Computed values

LuZr$_3$N$_4$ (space group Pm$\bar{3}$m) by GGA-PBEsol -> density of states N(E) averaged over approximately E$_F$ ± 0.2 eV 0.281 states/eV per atom, modulus of rigidity (Hill average) 169.5 GPa, modulus of elasticity (Hill average) 415.0 GPa, elastic tensor component C$_{11}$ 540.5 GPa, elastic tensor component C$_{12}$ 105.8 GPa, elastic tensor component C$_{44}$ 143.5 GPa
FeB-type HfSi (space group Pnma), +3.38% shear strain between [010] and [100] by r²SCAN (remark: without LO-TO splitting) -> maximum zone-center phonon frequency (no LO-TO splitting) 416 cm-1
Mg$_2$CdZnSe$_4$ (space group Cm) by evGW0@r2SCAN -> theoretical energy gap 3.14 eV
TiV2MoO6 (space group R3), +1.2% biaxial strain in the (11-20) plane by PET-OMat-S (machine-learned potential) -> lowest zone-center optical phonon frequency (negative if imaginary) 186.7 cm-1
Sr$_2$Ca$_2$MgCdAs$_2$Sb$_2$ (space group Cm) by LAK -> atomic volume 30.5 Å³/atom
BaLaHf2O6 (space group P4/mmm) by MACE-MPA-0 (machine-learned potential) -> bulk modulus K 162 GPa
CdMgSSe (space group P3m1) by HSE -> theoretical smallest valence-to-conduction band gap at the same k-point 2.277 eV
Sr$_2$Au$_2$HfSe$_5$ (space group C2/m) by WC (remark: doubtful: the gap is so narrow that the bands may be crossed or inverted) -> theoretical energy gap 0.07 eV
CuSc$_2$AsS$_2$ (space group I$\bar{4}$m2) by GGA-PBEsol -> CBM effective mass 1.07 m0
Au$_3$TeSe$_3$Br (space group R3m) by SCAN (remark: doubtful: it includes the strain energy of another functional's geometry) -> ΔE$_f$ 0.01 eV atom⁻¹
CdSe (space group Fm-3m), -1% biaxial strain in the (001) plane by HSE12 -> ΔE vs. the undeformed cell 1.966 meV per atom, average in-plane normal stress (+ tensile, − compressive) -1.412 GPa
Cu3Au-type TiIr$_3$ by GGA-PBEsol -> Hill-averaged Poisson ratio 0.264, polycrystalline longitudinal elastic wave velocity v$_l$ 5.588 km/s, transverse elastic wave velocity in the polycrystal 3.166 km/s, Θ$_D$ (elastic) 433.9 K
Ni5Pb (space group R32) by GGA-PBEsol -> density of states N(E) averaged over approximately E$_F$ ± 0.2 eV 1.411 states/eV per atom, degree of spin polarisation around E$_F$ -21.01 %, modulus of rigidity (Hill average) 57.88 GPa, modulus of elasticity (Hill average) 157.2 GPa, elastic tensor component C$_{11}$ 272.1 GPa, elastic tensor component C$_{12}$ 160.2 GPa
LiBaOH (space group P4/nmm) by HSE (remark: doubtful) -> direction-averaged hole mass m$_h$ (harmonic mean) 0.828 m0
TlTaF6 (space group R-3m) by PET-MAD-S 1.6 (machine-learned potential) -> lowest zone-center optical phonon frequency (negative if imaginary) -61.69 cm-1
ZrSn$_3$S$_6$Se$_2$ (space group C2/m) by GGA-PBEsol -> bulk modulus K 38 GPa
rock-salt titanium mononitride, biaxially strained by +1.5% in the (001) plane, cell otherwise fixed by GGA-PBEsol -> 300 K lattice-scattering resistivity in the basal plane 17.87 μΩ cm, ρ$_c$ (phonon-limited, 300 K) 14.80 μΩ cm, electron-phonon interaction constant lambda 0.739, electron mean free path λ (300 K) 3.748 nm; vs experiment: unstrained TiN (Fm-3m): resistivity 25 μΩ cm (bulk); unstrained TiN (rock-salt, Fm-3m): resistivity 25 μΩ cm
La2RhZnC (space group P4/mmm) by r2SCAN+D3(BJ)+SOC -> atomic volume 21.9 Å³/atom
Hf$_4$ZnGeC$_2$ (space group P$\bar{6}$m2) by GGA-PBEsol -> elastic tensor component C$_{44}$ 75.49 GPa, Hill-averaged Poisson ratio 0.252, polycrystalline longitudinal elastic wave velocity v$_l$ 4.774 km/s, transverse elastic wave velocity in the polycrystal 2.749 km/s, Θ$_D$ (elastic) 362.5 K
MgHg$_2$Te$_3$ (space group I$\bar{4}$m2) by PET-MAD-S 1.6 (machine-learned potential) -> bulk modulus K 38 GPa
Mg$_2$Cd$_2$Se$_2$TeS (space group P1) by AM05 -> atomic volume 28.0 Å³/atom
Rb$_2$AuH$_5$ (space group I4mm) by WC -> theoretical energy gap 1.76 eV
MoPdGa (space group P$\bar{6}$m2) by SG4 -> density of states N(E) averaged over approximately E$_F$ ± 0.2 eV 1.269 states/eV per atom, average Fermi velocity 2.435 10⁵ m/s
Y$_3$Sc$_2$InN$_6$ (space group Cmmm) by r²SCAN -> transverse elastic wave velocity in the polycrystal 4.716 km/s, Θ$_D$ (elastic) 653.6 K